Simulation summary

At the PET-OMat-S (machine-learned potential) level, Ti3Cu3SiGe2 (P-62m) (remark: without LO-TO splitting) shows an ω_max(Γ) of 363 cm-1.